Computed values

Hf2Zn3Ga in Pmm2, Al substituting for Zn (next to 2 Ga and 1 Zn), 1 in 18
functional: DFT-r2SCAN
unit cell dimension a: 3.155 angstrom
lattice constant b: 4.272 angstrom
cell length c: 7.373 angstrom
mean dopant-site bond length (CN = 3): 2.498 angstrom
change in cell volume per atom: 0.208 %

PuNiC2 in Amm2, (010) surface, 6.8 Å film
functional: DFT-r2SCAN
remark: doubtful: the cell isn't fully relaxed
DOS within ~0.2 eV of EF: 0.678 states/eV per atom
degree of spin polarisation around EF: 51.87 %
max. atomic spin moment ms: 4.851 Bohr magnetons